## Fe₂INaO₆ [No. 146]
r2SCAN results
remark: doubtful
electron effective mass: 5.59 m_e

## Ba2Er2O5 [C2/m]
HSE06 results
electron effective mass: 0.67 m_e

## LiPbRhTi [No. 216]
MS2 results
remark: doubtful
electron effective mass: 7.07 m_e

## H₆K₂Zr [No. 189]
HSE06 results
electron effective mass: 1.45 m_e

## AlAg2InO4 [P-3m1]
PBEsol results
electron effective mass: 0.37 m_e

## Al₃As₆BGaIn [No. 8]
HSE06 results
electron effective mass: 0.15 m_e

## Al₃AsSb₂ [No. 119]
r2SCAN results
electron effective mass: 0.18 m_e

## Ca₃Li₂P₄Zn₂ [No. 164]
PBEsol results
electron effective mass: 0.17 m_e